Computed values

We ran r²SCAN on YSc4Mg (space group P4/mmm) and found that its mean atoms-in-molecules (AIM) basin volume for Y is 26.4 Å3, its mean atoms-in-molecules (AIM) basin volume for Sc is 23.7 Å3 and its mean atoms-in-molecules (AIM) basin volume for Mg is 27.2 Å3.